Computed values

crystal & symmetry & case & method & result \\
\hline
Ga4Mn12Na4K3As12Te4 & P-3m1 & - & r2SCAN meta-GGA & shear modulus 19 GPa; Young's modulus 47 GPa \\
Ga2InP3 & I-4m2 & temperature: 300 & r2SCAN+rVV10 & lattice thermal conductivity in its best direction at 300 K by the Boltzmann equation in r2SCAN 55.01 W/(m K); mean lattice thermal conductivity with one isotope of each element at 300 K by the Boltzmann equation in r2SCAN 50.39 W/(m K); share of the heat-carrying phonons' scattering that is by four-phonon collisions at 300 K by the Boltzmann equation in r2SCAN 20.3 %; free path beyond which half of the heat is carried at 300 K by the Boltzmann equation in r2SCAN 431.5 nm; lattice thermal conductivity along a at 300 K by the Boltzmann equation in r2SCAN 55.01 W/(m K); lattice thermal conductivity along b at 300 K by the Boltzmann equation in r2SCAN 55.01 W/(m K) \\
TiBaOF4 & C2/c & - & r2SCANh & calculated least direct gap 4.74 eV; calculated band gap with spin-orbit coupling 4.70 eV; density 4.51 g/cm³; energy above competing phases 66 meV/atom \\
ordered Cs2Hg0.5Cd0.5Sn & Pmma & - & r2SCAN+rVV10 & bulk modulus 13 GPa \\